Calculated properties

According to WC, tetragonal Ti2ZrBa3O9 (P4/mmm) (ε_biax = -3.6% in the (001) plane, all other strains zero) has a calculated band gap Eg of 1.9 eV.
At the PBE level, orthorhombic ordered Ga0.5Al0.5P (Pmc2_1) (uniaxially strained by +2.4% along [001]) shows a hole effective mass (harmonic mean over directions) of 0.322 m_0, an E_strain of 5.766 meV/atom and a σ (uniaxial, tension positive) of 3.704 GPa.
At the PBEsol level, LiSbS2 (P-3m1) shows a lattice parameter a of 3.805 Å, a length of lattice vector c of 6.403 Å, a ρ_calc of 3.988 g/cm^3, a nearest-neighbor distance averaged over all atoms of 2.704 Å and a min. NN distance for Li of 2.690 Å.
At the MACE-MPA-0 (machine-learned potential) level, hexagonal ordered W0.5Mo0.5Co3 (P-6m2) shows a K0 of 260 GPa.
According to LDA, MnCoC2O6 (R-3) (remark: not the ground state; doubtful: the average over energy may be far from the value at the Fermi level itself, and can even change the other way) has a N(E) within ~0.2 eV of EF of 0.794 states/eV per atom and a spin polarization ratio near the Fermi energy of -43.79 %.
According to HSE06@PBE, rhombohedral lead fluosilicate (R-3) (biaxially strained by -0.5% in the (10-10) plane) has a calculated minimum direct band gap of 7.359 eV.
According to PBE, Li2PbIn (Cmcm) has a N(E) within ~0.4 eV of EF of 0.364 states/eV per atom and an energy difference ΔE with respect to the P4/mmm arrangement having 67% dissimilar-atom pairs of 2.863 meV/atom.
At the revPBE level, orthorhombic Nb3TiO8 (Immm) (at p = 4 GPa) shows a N(E) within ~0.4 eV of EF of 0.538 states/eV per atom.
According to MACE-MPA-0+D3(BJ) (machine-learned potential), rhombohedral ZnScInO4 (R3m) (uniaxially strained by +3% along [1-100]) has an E_strain of 4.761 meV/atom and a σ (uniaxial, tension positive) of 4.033 GPa.
At the GLLB-SC level, orthorhombic lead zirconium oxide (Amm2) shows a calculated band gap Eg of 4.8 eV.
At the r2SCAN level, rhombohedral ordered Sc0.8In0.2N (R-3m) shows a formation energy from the elements of -1.7 eV per atom.
At the PBE+D3(BJ) level, hexagonal Ga2NP (P-6m2) shows a formation energy from the elements of 0.4 eV per atom.